DFT-r2SCAN gives Zr4TiSe5 (C2/m) a mean distance from the Se site to its first shell of neighbours of 2.720 Å.
DFT-PBEsol gives YBO2Se (Cmc21) (+2.4% uniaxial strain along [010], other dimensions held) (remark: doubtful) a hole mass (harmonic mean over directions) of 0.666 m_e.